* (P + N)-doped rutile TiO2 (8-f.u. cell, 2 Ti replaced with P, 2 O replaced with N), lowest arrangement found, stress-free, space group C2: DD-PBE0 on r²SCAN+rVV10 geometries (remark: not checked against measurements; the rutile cell is partly reconstructed) computed band-gap energy 3.61 eV
* beta-Si3N4 (space group P63/m), vacancy of Si, net spin 0 μB at charge -2 and 1 μB at charge -3: HSE06 hybrid DFT (remark: a lower electronic state was found; one vibration describes it poorly; such values missed their lab check) S (q = -2, from the q = -3 geometry) 24, ħΩ (charge -2, -2/-3 configuration coordinate) 94 meV, S (q = -3, from the q = -2 geometry) 87, ħΩ (charge -3, -2/-3 configuration coordinate) 33 meV
* 4H-SiC (P63mc) with Ga on 2.08% of the Si sites (1.0×10²¹ cm⁻³), periodic array of neutral dopants, site beside 4 C (hexagonal), at the undoped r2SCAN lattice, site symmetry 3m, no spin-orbit coupling: LAK on r²SCAN geometries (remark: the same calculation in HSE06 missed its lab check; another form is close in energy, and other methods may prefer it) optical (conductivity) effective mass of holes in the c direction (undoped host, RBA, same carrier density) 0.988 mₑ, rigid-band basal-plane (⊥ c) hole optical mass of the dopant-free host at the same carrier concentration 1.11 mₑ
* HfO2 on In-terminated InAs(001), model's 10 O atoms bonded to two In and one Hf in the amorphous HfO2 in a stack: PBEsol on HSE06 geometries (remark: atoms' shifts narrowly missed their lab check; one small model of the interface) mean initial-state O 1s BE shift vs. the mean line inside the a-HfO2 -0.03 eV, lowest initial-state shift ΔEB of the O 1s level relative to its mean in the interior of the amorphous HfO2 -0.39 eV, maximum O 1s binding-energy shift in the initial-state approximation, referenced to the mean in the amorphous HfO2 interior 0.31 eV
* Nb replacing Ti at the 180° (100) DW in tetragonal-phase BaTiO3, with a and b clamped to SrTiO3, charge +1, defect at (0.5, 0.5, 0.5) of the non-polar parent's cell, one defect per 65 Å² of wall, wall moving held flat: LDA on r²SCAN+rVV10 geometries (remark: not checked against measurements; may not be converged with the cell's length) pristine-wall migration barrier for the same area of wall 0.350 eV
* Br_Si defect in the topmost plane of the Si-terminated (011) surface of IrSi, axes b < a < c, Br relaxes off the site: rev-vdW-DF2 (remark: this method missed its lab check on pure metals) E_sub (Br from HBr(g) − ½H2(g), Si to Si(s)) 0.88 eV
* first intermediate in the aqueous cleavage of the Si-O bond of Si(OH)F2-OSiH3 (a cluster model of SiO2) by H2O2 (keeping its O-O bond), 3 further explicit waters, etchant at 1 mol/L, associative path; at this point: adduct: B3LYP-D4/C-PCM Si–O(leaving group) distance 1.652 Å
* gas-phase reaction SiCl(CH3)3 + Si(CH3)(OSiH3)3 → Si(CH3)4 + SiCl(OSiH3)3, second reactant: a molecular model of a methyl; surface modeled: a low-k organosilicate: transition-state theory with Eckart tunneling on ωB97M-V//ωB97X-D3(BJ) (remark: not checked against measurements; another of the model's groups binds in the highest saddle, which may lie too low) log10 of the per-collision reaction probability at 100 °C in the high-pressure limit -37.9, log10 of the per-collision reaction probability at 200 °C in the high-pressure limit -31.3, log10 of the per-collision reaction probability at 300 °C in the high-pressure limit -27.0, log10 of the per-collision reaction probability at 400 °C in the high-pressure limit -23.9
* reaction [As(OH)3] + C2H5NO2 ⇌ [As(C2H4NO2)(OH)2] + H2O in aqueous solution, ligand, in any protonation state: glycinate: ωB97M-V/SMD//B3LYP-D4 with no outer waters (remark: not checked against measurements, and ωB97M-V/SMD's mean absolute error on binding constants is 8.1 log units) logarithm of the equilibrium constant (log_10 K) at 25 °C -6.5, standard reaction Gibbs energy at 25 °C 36.9 kJ/mol
* Si(100)-(2×1), with one OH and one H on each dimer, and every OH on the same side of the row, etch step (*Si)2(*SiH)Si(OH) + HF(g) → (*Si)2(*SiH)SiF + H2O(g) (HF replacing OH), 1.18 nm² cell: rev-vdW-DF2//r²SCAN+rVV10 (remark: r2SCAN+rVV10 missed its lab check on barriers) intrinsic activation energy (relative to the adsorbed reactant) 0.81 eV, TS energy relative to separated reactants 0.10 eV, backward barrier from the adsorbed product state 0.80 eV
* a-InGaZnO4 (low density, 5.24 g/cc), O atom (bonded to 2 In and 1 Zn; to 3 In and 1 Zn without the defect; 2.68 Å from the defect) at interstitial H (charge -1; as H on metal; nearest metals In at 1.8 Å, In at 1.9 Å, Zn at 2.8 Å, Zn at 3.0 Å and Zn at 3.3 Å): r2SCAN meta-GGA (remark: not checked against measurements; a learned potential made the glass; usually not the lowest form at this charge; includes a lasting rearrangement of the glass; without the cell's charged background, about 0.2 eV higher per unit of positive charge; with the core hole its sign may differ) O 1s binding energy shift without final-state effects, relative to the O average in the defect-free film -0.55 eV, initial-state O 1s core-level shift (CLS) from the same atom's binding energy in the pristine structure -0.36 eV
* pristine TiN(100) compared to amorphous Si3N4 bearing NH2 (4.3 nm⁻²) and NH (4.3 nm⁻²), initial uptake of ZrCl4 with no inhibitor, precursor at 10 Pa: transition-state theory on optB88-vdW//r²SCAN+rVV10 (no better than guessing on published processes) (remark: r2SCAN+rVV10 missed its lab check on sticking probabilities; first steps on ideal surfaces, not a film's selectivity; one patch of a glass that a learned potential made; the slab has a lower form; this approach missed its lab check on selectivity; uptake on Si3N4 may be too high; uptake on TiN(100) may be too high) orders of magnitude in uptake-rate ratio, TiN(100) over Si3N4, at 150 °C 0.0, orders of magnitude in uptake-rate ratio, TiN(100) over Si3N4, at 250 °C 0.0, orders of magnitude in uptake-rate ratio, TiN(100) over Si3N4, at 350 °C 0.0
* Ru(0001) slab with an ordered (2×2) overlayer of O adatoms in threefold hcp positions (¼ monolayer), C atom (bonded to 3 H and C; 2.4 Å above the adsorbate-free surface's top heavy atom) of intact adsorbed C2H6, coverage 0.99 per nm²: r²SCAN+rVV10 carbon–hydrogen bond length 1.09 Å, bond distance R(C–C) 1.52 Å
* hydroxylated monoclinic ZrO2(-111) with 4.5 bridging OH nm⁻², reaction [C4H10O3P]H* + Hf(NMe2)4 → [C4H10O3P]Hf(NMe2)3* + HNMe2 (Hf(NMe2)4 = tetrakis(dimethylamido)hafnium) at a full inhibitor layer of butylphosphonic acid (bound by BuPO3H2 + OH* → PC4H10O3* + H2O; 4.5 per nm²), 1.33 nm² cell, gas at 10 Pa: transition-state theory on HSE06-D3(BJ)//r²SCAN+rVV10 (remark: not checked against measurements; a product has no bond to the surface, and might desorb; other bonds change too; the reference layer relaxed to a lower form; the separated products may be too high; with estimated vibrations) Arrhenius activation energy for desorption of the gaseous product at 250 °C 0.48 eV, log10(k_des/s⁻¹) of the gaseous product at 250 °C 12.3
* F-terminated α-Al2O3(0001) (10.2 F/nm²), reaction Al* + 3 F* + 2 C2H6(g) → Al vacancy + AlF(C2H5)2(g) + 2 HF(g) at a top Al atom (originally bonded to 3 F and 3 O), in a rebuilt form of the surface, 1.37 nm² cell: rev-vdW-DF2//r²SCAN+rVV10 (remark: r2SCAN+rVV10 missed its lab check on which materials etch; the starting site has a lower form; the surface has many rebuilt forms, and lower ones may exist) ΔE_rxn per atom removed (overall reaction) 7.84 eV
* α-cristobalite SiO2(101) with 4.9 single silanols per nm², Cl atom (in Cl2H2MoO2; bonded to Mo; accepting 2 H bonds from O) of the adsorbed product of the step O-MoCl3(OH)* + H2O → O-MoCl2(OH)2* + HCl (earlier: MoCl5 binds at O-H and loses Cl as HCl, then H2O replaces the grafted group's Cl with OH, releasing HCl), coverage 0.61 per nm²: r²SCAN ΔSCF on r²SCAN+rVV10 geometries (remark: its lab check passed, but had no case like this; the product may have lower forms) Cl 2p3/2 BE (vs. E_vac of the adsorbate-free surface, one-point calibration to experiment) 204.60 eV
* amorphous In-Ga-Zn-O (In:Ga:Zn = 1:4:1), O atom (bonded to 3 Ga at 1.89 to 1.97 Å), defect-free, quenched sample 2: r2SCAN meta-GGA (remark: such values missed their lab check; a learned potential made the glass) C_Q (e²qQ/h) of ¹⁷O 3.47 MHz, EFG asymmetry parameter η 0.38
* an isolated pair of neutral Be and Au atoms, lowest electronic state found, relative to the separate atoms: scalar-relativistic CCSD(T) (remark: not checked against measurements) interatomic potential at 1.6 Å 0.262 eV, interatomic potential at 1.8 Å -1.513 eV
* Si–H bond oxidation in Si(OH)F2-H by aqueous peracetic acid (PAA), 3 further explicit waters, etchant at 1 mol/L, multistep oxidation: ωB97M-V/SMD//B3LYP-D4 (remark: this method missed its lab check) product-complex free energy at 25 °C, referenced to the free reactants -436.9 kJ/mol
* splitting of surface-bound Al(CH3CH(CH2)CH3)Cl into adsorbed Al(CH3CH(CH2)CH3) and one chlorine adatom on an Al3Ti(110) slab terminated by aluminum: optB88-vdW//rev-vdW-DF2 (remark: this method puts whole depositions too far uphill) ΔEr (each adsorbed species calculated separately) 0.26 eV
* SiN(CH3)2(ads) → N(CH3)2(ads) + Si(ads) on the Mo(110) surface: harmonic transition-state theory on RPBE//rev-vdW-DF2 log10 of the forward rate constant in s⁻¹ at 200 °C 1.9, log10 of the forward rate constant in s⁻¹ at 300 °C 3.7, log10 of the forward rate constant in s⁻¹ at 400 °C 4.9, lg(k_rev/s⁻¹) at 300 °C, site-normalised, unit coverages 6.4
* Ce-substituted polar orthorhombic ZrO2 (12.5% of cation sites) with plane-by-plane dopant filling of adjacent cation planes normal to the Pca2_1 c axis, stress-free, Zr28Ce4O64 cell, lowest unconstrained path found for polarization reversal in 32 formula units: HSE06 on r²SCAN+rVV10 geometries computed band-gap energy (at the transition state) 3.93 eV
* amorphous ZrO2/amorphous Al2O3 heterostructure, O atom (bonded to 3 Al at 1.80 to 1.94 Å; 2.4 Å from the defect's centre; 2.7 Å into the amorphous Al2O3 from the interface) at an O vacancy (charge 0; 3.1 Å into the amorphous Al2O3 from the interface) in a stack: PBEsol ΔSCF on HSE06 geometries (remark: atoms' shifts narrowly missed their lab check; one small model of the interface; includes a wider rearrangement of the stack) O 1s binding energy shift with respect to the same atom without the defect -0.09 eV, initial-state O 1s binding energy shift relative to the same atom in the defect-free structure 0.16 eV, screening part of the defect-induced O 1s core-level shift (same atom, with vs. without the defect) -0.25 eV
* gas-phase reaction Al(C2H5)2Br → AlH(C2H5)Br + C2H4: transition-state theory on PBE0-D3(BJ) with Lindemann falloff (remark: the same calculation in ωB97M-V missed its lab check on main-group rates; the saddle lies below the separated products) log10 k (s⁻¹) at 300 °C in 100 Pa N2 0.6